r²SCAN's bands fitted to HSE06's (with spin-orbit coupling) predicts that BeICl in P4_2/nmc (temperature: 300, bands: hse06, carriers: holes, doping: 19) has an energy gap Eg of the band structure used, at the HSE06+SOC level of 4.19 eV. r²SCAN's bands fitted to HSE06's (with spin-orbit coupling) predicts that lead indium tantalate in R3 (temperature: 300, bands: hse06, carriers: holes, doping: 19) has an energy gap Eg of the band structure used, at the HSE06+SOC level of 3.79 eV. r²SCAN's bands fitted to HSE06's (with spin-orbit coupling) predicts that Mg2PoI2 in R-3m (temperature: 300, bands: hse06, carriers: holes, doping: 19) has an energy gap Eg of the band structure used, at the HSE06+SOC level of 0.88 eV. r²SCAN's bands fitted to HSE06's (with spin-orbit coupling) gives BaP8 in P-1 an energy gap Eg of the band structure used, at the HSE06+SOC level of 1.44 eV. r²SCAN's bands fitted to HSE06's (with spin-orbit coupling) gives AuBI4 in P-42c (temperature: 300, bands: hse06, carriers: holes, doping: 19) an energy gap Eg of the band structure used, at the HSE06+SOC level of 2.80 eV. r²SCAN's bands fitted to HSE06's (with spin-orbit coupling) predicts that rock-salt CaO in Fm-3m (temperature: 300, bands: hse06, carriers: holes, doping: 19) has an energy gap Eg of the band structure used, at the HSE06+SOC level of 5.30 eV. r²SCAN's bands fitted to HSE06's (with spin-orbit coupling) predicts that PtGeTe in Pca2_1 (temperature: 600, bands: hse06, carriers: holes, doping: 19) has an energy gap Eg of the band structure used, at the HSE06+SOC level of 0.32 eV. r²SCAN's bands fitted to HSE06's (with spin-orbit coupling) gives CuBSeS in Cc (temperature: 300, bands: hse06, carriers: holes, doping: 19) an energy gap Eg of the band structure used, at the HSE06+SOC level of 2.36 eV.